Calculated properties

We ran r2SCAN+rVV10 on a shorted capacitor with a tetragonal PbTiO3 (001) ferroelectric layer (P4mm) on SrRuO3(001) with SrO termination and under Pd(001) (17 cation planes thick, ending in TiO2, cubic perovskite SrRuO3 and fcc Pd strained to fit the film, abrupt single-domain model, polarized toward the top interface, planes counted from the interface that the polarization points away from) (remark: not checked against measurements) and found that its out-of-plane polar displacement of cations relative to anions in cation layer 13 is 0.16 Å, its out-of-plane polar displacement of cations relative to anions in cation layer 14 is 0.18 Å, its out-of-plane polar displacement of cations relative to anions in cation layer 15 is 0.15 Å, its out-of-plane polar displacement of cations relative to anions in cation layer 16 is 0.18 Å and its out-of-plane polar displacement of cations relative to anions in cation layer 17 is 0.16 Å.

We ran r2SCAN+rVV10 on a shorted capacitor of tetragonal (P4mm) PbTiO3 (001) on SrO-ended SrRuO3(001) and under Pt(001) (17 cation planes thick, ending in TiO2, cubic perovskite SrRuO3 and fcc Pt strained to fit the film, abrupt single-domain model, polarized away from the top interface, reached by spontaneous reversal from the opposite polarity, planes counted from the interface that the polarization points away from) (remark: not checked against measurements) and found that its out-of-plane polar displacement of cations relative to anions in cation layer 13 is 0.26 Å, its out-of-plane polar displacement of cations relative to anions in cation layer 14 is 0.34 Å, its out-of-plane polar displacement of cations relative to anions in cation layer 15 is 0.25 Å, its out-of-plane polar displacement of cations relative to anions in cation layer 16 is 0.32 Å and its out-of-plane polar displacement of cations relative to anions in cation layer 17 is 0.20 Å.